compound  case  theory  remark  C_Q(¹⁷O) [MHz]  η (EFG)
reduced-density amorphous InGaZnO4 (ρ = 5.53 g cm⁻³)  O atom (bonded to 1 In, 1 Ga and 2 Zn at 1.84 to 2.34 Å), defect-free, quenched sample 2  r2SCAN meta-GGA  such values missed their lab check; a learned potential made the glass  3.61  0.60